DFT results

According to r2SCAN+D3(BJ)-ATM, a neutral Mg-on-Zn antisite (site 2 of 4) in Mg3Zn8Sn in P3m1 (36-atom cell) has an electronic DOS in a window of about ±0.4 eV centered on the Fermi energy of 0.274 states/eV per atom.
At the HSE03 level, GaInPd₉Ta in I4/mmm shows an electronic DOS in a window of about ±0.4 eV centered on the Fermi energy of 0.260 states/eV per atom.
According to HSE06+D3(BJ), Hf3Ta2S5Se5 in P3m1 has an electronic DOS in a window of about ±0.4 eV centered on the Fermi energy of 0.265 states/eV per atom.
At the PBEsol level, v_Zr× (8-fold site) in Bi₃In₃Zr₁₀ in P6̄2m (32-site supercell) shows an electronic DOS in a window of about ±0.4 eV centered on the Fermi energy of 0.769 states/eV per atom.
According to LDA, AgSn₅ in Fmmm has an electronic DOS in a window of about ±0.4 eV centered on the Fermi energy of 0.444 states/eV per atom.
According to r2SCAN+D3(BJ), Va_Mo× (site 2 of 2) in Mo₂NbS₈V in Cm (24-site supercell) (remark: doubtful: the cell, or its vacuum, may be too small for this result) has an electronic DOS in a window of about ±0.4 eV centered on the Fermi energy of 0.358 states/eV per atom.
At the HSE03 level, O₈Ru₃Ti in P2/m shows an electronic DOS in a window of about ±0.4 eV centered on the Fermi energy of 0.270 states/eV per atom.
According to HSE06, Nb substituting for Si in Pt2Si in I4/mmm (1 in 8) has an electronic DOS in a window of about ±0.4 eV centered on the Fermi energy of 0.226 states/eV per atom.
At the r2SCAN+rVV10 level, ordered SnS₁.₇₅Te₀.₂₅ in Pm shows an electronic DOS in a window of about ±0.4 eV centered on the Fermi energy of 0.087 states/eV per atom.
At the HSE06 level, a neutral Ca vacancy in Ca2MgZnBi4 in I-4m2 (32-atom cell) (remark: doubtful) shows an electronic DOS in a window of about ±0.4 eV centered on the Fermi energy of 0.220 states/eV per atom.
At the PBEsol level, La₂MnPd₃Sb₄ in C222 (remark: not the ground state) shows an electronic DOS in a window of about ±0.4 eV centered on the Fermi energy of 0.560 states/eV per atom, a spin polarisation of the electronic states near the Fermi level of -29.22 % and a largest atomic spin magnetic moment of 3.532 Bohr magnetons.
At the PBEsol level, Pb_In (6-fold site) in In₇Sn₃ in P6₃mc (substitution level 1/28) shows an electronic DOS in a window of about ±0.4 eV centered on the Fermi energy of 0.510 states/eV per atom.
At the r2SCAN level, Se₃TaTeW in Imm2 shows an electronic DOS in a window of about ±0.4 eV centered on the Fermi energy of 0.425 states/eV per atom.
At the r2SCAN level, S₅SiY₆ in C2/m shows an electronic DOS in a window of about ±0.4 eV centered on the Fermi energy of 0.363 states/eV per atom.
At the r2SCAN level, As substituting for Sn (site 2 of 4) in Au5GaSn4 in P1 (1 in 12) shows an electronic DOS in a window of about ±0.4 eV centered on the Fermi energy of 0.380 states/eV per atom.
According to PBEsol, Ru_Co (site 1 of 4) in Co₄Si₅ in P2₁/m (substitution level 1/16) has an electronic DOS in a window of about ±0.4 eV centered on the Fermi energy of 0.417 states/eV per atom.